First-principles data

1. HfTiN(100) surface [Pmn2_1, #31], 6.3 Å film: GGA-PBE surface energy 2.4 J/m2
2. MgCdO2(110) surface [P4/mmm, #123], 9.2 Å film: PW91 (remark: doubtful: it includes the strain energy of another functional's geometry) surface energy 0.5 J/m2
3. BaCdSbF(100) surface [P4/nmm, #129], 6.8 Å film: GGA-PBEsol surface energy 0.6 J/m2
4. rock-salt ZrN [Fm-3m], (001) surface, 20.4 Å film: GGA-PBE (remark: doubtful: it includes the strain energy of another functional's geometry) surface energy 1.3 J/m2
5. CuPt-type InGaAs2(11-20) surface, 8.3 Å film: r²SCAN (remark: doubtful: it includes the strain energy of another functional's geometry) surface energy 0.6 J/m2
6. Sn4C3Ge(11-20) surface [R3m, #160], 7.5 Å film: PBE+D3(BJ) (remark: doubtful: it includes the strain energy of another functional's geometry) surface energy 1.2 J/m2
7. NiAl3(010) surface [C2/m, #12], 4.2 Å film: GGA-PBEsol surface energy 1.4 J/m2
8. Sr2HfO4(010) surface [Pbam, #55], 10.3 Å film: GGA-PBE surface energy 1.1 J/m2
9. sinoite (Si2N2O), (010) surface plane, 5.5 Å film: r²SCAN surface energy 2.3 J/m2
10. CoIrSi4(101) surface [P4/mmm, #123], 12.8 Å film: PET-OMat-S (machine-learned potential) surface energy 1.0 J/m2
11. rhombohedral perovskite LaAlO3(11-20) surface, 8.0 Å film: PBE+D3 (remark: doubtful: it includes the strain energy of another functional's geometry) surface energy 1.8 J/m2
12. C11b WSi2(001) surface, 7.8 Å film: PW91 (remark: doubtful: it includes the strain energy of another functional's geometry) surface energy 2.4 J/m2